DFT results

Compound & Space group & Method & Result \\
\hline
LaIr2B2C & I4/mmm & r2SCAN meta-GGA & percent a-axis strain at 1% volumetric strain 0.33; Δc/c$_0$ in percent at a ΔV/V$_0$ of 1% 0.35 \\
Sr3MnTi2O9 & P-3m1 & r2SCAN+U & percent a-axis strain at 1% volumetric strain 0.33; Δc/c$_0$ in percent at a ΔV/V$_0$ of 1% 0.33 \\
LaGe$_3$ & R$\bar{3}$m & r2SCAN meta-GGA & percent a-axis strain at 1% volumetric strain 0.30; Δc/c$_0$ in percent at a ΔV/V$_0$ of 1% 0.40 \\
tetragonal barium peroxide & I4/mmm & r2SCAN meta-GGA & percent a-axis strain at 1% volumetric strain 0.30; Δc/c$_0$ in percent at a ΔV/V$_0$ of 1% 0.40 \\
alpha-mercuric sulfide & - & r2SCAN+rVV10 & percent a-axis strain at 1% volumetric strain 0.40; Δc/c$_0$ in percent at a ΔV/V$_0$ of 1% 0.19 \\
diselenium pentoxide & P2$_1$/c & r2SCAN+rVV10 & percent a-axis strain at 1% volumetric strain 0.53; relative change in lattice constant b (%) for a volume expansion of 1% 0.20; Δc/c$_0$ in percent at a ΔV/V$_0$ of 1% 0.27 \\
orthorhombic germanium(IV) sulfide & Fdd2 & r2SCAN+rVV10 & percent a-axis strain at 1% volumetric strain 0.06; relative change in lattice constant b (%) for a volume expansion of 1% 0.19; Δc/c$_0$ in percent at a ΔV/V$_0$ of 1% 0.75 \\
AgHf$_2$ & I4/mmm & r2SCAN meta-GGA & percent a-axis strain at 1% volumetric strain 0.32; Δc/c$_0$ in percent at a ΔV/V$_0$ of 1% 0.36 \\
6H-Ta$_2$Ba$_4$O$_9$ & P6$_3$/m & r2SCAN meta-GGA & percent a-axis strain at 1% volumetric strain 0.25; Δc/c$_0$ in percent at a ΔV/V$_0$ of 1% 0.50 \\
grossite CA2 & - & r2SCAN meta-GGA & percent a-axis strain at 1% volumetric strain 0.39; relative change in lattice constant b (%) for a volume expansion of 1% 0.33; Δc/c$_0$ in percent at a ΔV/V$_0$ of 1% 0.30 \\
VLiCs$_2$O$_4$ & Cmc2$_1$ & r2SCAN meta-GGA & percent a-axis strain at 1% volumetric strain 0.21; relative change in lattice constant b (%) for a volume expansion of 1% 0.50; Δc/c$_0$ in percent at a ΔV/V$_0$ of 1% 0.29 \\
Bi$_2$Ba$_4$O & I4mm & r2SCAN+rVV10 & percent a-axis strain at 1% volumetric strain 0.28; Δc/c$_0$ in percent at a ΔV/V$_0$ of 1% 0.43 \\
MgCdGe2As4 & I-4 & r2SCAN+rVV10 & percent a-axis strain at 1% volumetric strain 0.29; Δc/c$_0$ in percent at a ΔV/V$_0$ of 1% 0.42 \\
Sn$_2$MgO$_3$ & Pnma & r2SCAN meta-GGA & percent a-axis strain at 1% volumetric strain 0.67; relative change in lattice constant b (%) for a volume expansion of 1% -0.01; Δc/c$_0$ in percent at a ΔV/V$_0$ of 1% 0.34 \\
cadmium cyanamide & R$\bar{3}$m & r2SCAN meta-GGA & percent a-axis strain at 1% volumetric strain 0.47; Δc/c$_0$ in percent at a ΔV/V$_0$ of 1% 0.05 \\
BaGeSi$_3$O$_9$ & P$\bar{6}$c2 & r2SCAN meta-GGA & percent a-axis strain at 1% volumetric strain 0.37; Δc/c$_0$ in percent at a ΔV/V$_0$ of 1% 0.26 \\
Ga$_2$BaH$_2$ & P$\bar{3}$m1 & r2SCAN meta-GGA & percent a-axis strain at 1% volumetric strain 0.24; Δc/c$_0$ in percent at a ΔV/V$_0$ of 1% 0.53 \\
AgBaSeF & P4/nmm & r2SCAN meta-GGA & percent a-axis strain at 1% volumetric strain 0.24; Δc/c$_0$ in percent at a ΔV/V$_0$ of 1% 0.52 \\
D024 Pt$_3$Ti & - & r2SCAN meta-GGA & percent a-axis strain at 1% volumetric strain 0.34; Δc/c$_0$ in percent at a ΔV/V$_0$ of 1% 0.33 \\
infinite-layer FeSrO$_2$ & - & r2SCAN+U & percent a-axis strain at 1% volumetric strain 0.21; Δc/c$_0$ in percent at a ΔV/V$_0$ of 1% 0.57 \\
SnAgLa$_3$Se$_7$ & P6$_3$ & r2SCAN+rVV10 & percent a-axis strain at 1% volumetric strain 0.33; Δc/c$_0$ in percent at a ΔV/V$_0$ of 1% 0.33 \\
CuGaTeSe & Cc & r2SCAN+rVV10 & percent a-axis strain at 1% volumetric strain 0.34; relative change in lattice constant b (%) for a volume expansion of 1% 0.34; Δc/c$_0$ in percent at a ΔV/V$_0$ of 1% 0.32 \\
Ba2(BO3)Br & P-3m1 & r2SCAN meta-GGA & percent a-axis strain at 1% volumetric strain 0.21; Δc/c$_0$ in percent at a ΔV/V$_0$ of 1% 0.58 \\
Nb$_4$SrO$_{11}$ & P6$_3$22 & r2SCAN meta-GGA & percent a-axis strain at 1% volumetric strain 0.39; Δc/c$_0$ in percent at a ΔV/V$_0$ of 1% 0.22 \\